Calculated properties

At the DFT-PBEsol level, Ga2AlAs3 (space group P3m1) (-1.5% biaxial strain in the (0001) plane) shows a relative change in the (0001) interplanar spacing of 0.742 %.

According to HSE06@PBE, As1 I1 Mg2 (space group R3m) (under uniaxial strain of +3% in the [11-20] direction) has a computed minimum vertical band gap of 1.363 eV.